Simulation summary

| Formula | Space group | Theory | Result |
|---|---|---|---|
| HfAuZn2 intermetallic | P4/mmm, #123 | r²SCAN | Bader volume averaged over Hf sites 14.1 Å³; Bader volume averaged over Au sites 23.2 Å³; Bader volume averaged over Zn sites 15.2 Å³ |
| Ra2NF | R-3m, #166 | r2SCAN+rVV10 | distance to the convex hull 10 meV atom⁻¹; cohesion energy 4.08 eV atom⁻¹; ρ_calc 8.11 g cm⁻³; formation enthalpy with spin-orbit coupling -1.825 eV atom⁻¹ |
| PtC4N2H16Cl6 | Immm, #71 | r2SCAN+rVV10 | Bader volume averaged over N sites 10.1 Å³; Bader volume averaged over H sites 5.6 Å³; Bader volume averaged over Pt sites 14.2 Å³; Bader volume averaged over C sites 9.8 Å³; Bader volume averaged over Cl sites 29.6 Å³ |
| La5Ga2Sn5 intermetallic | C2/m, #12 | r²SCAN | V/N 30 A^3/atom |